Calculated properties

formula	system	method	remark	d(O–Ga) [Å]	interatomic distance of the O-Si bond (substrate to adsorbate) [Å]
clean amorphous InGaZnO4	surface O atom (bonded to Ga, and to Si of the adsorbate; 0.3 Å above the adsorbate-free surface's top heavy atom) beside reacted SiH(NMe2)3 (split into C6H18N3Si (on O and Zn) and H (on Ga)), θ = 0.86 nm⁻²	r²SCAN+rVV10	one small patch, and a learned potential made the glass; other products may be lower	1.81	1.60